{"compound": "CH₂CCHNCH₂ on the Al/Cu-terminated (101) facet of the θ phase of CuAl₂", "method": "RPBE//rev-vdW-DF2", "remark": "the same calculation in rev-vdW-DF2 missed its lab check on binding energies", "ΔG_ads (harmonic approximation, 200 °C, 10 Pa) [eV]": 0.07, "ΔG_ads (harmonic approximation, 300 °C, 10 Pa) [eV]": 0.39, "ΔG_ads (harmonic approximation, 400 °C, 10 Pa) [eV]": 0.70}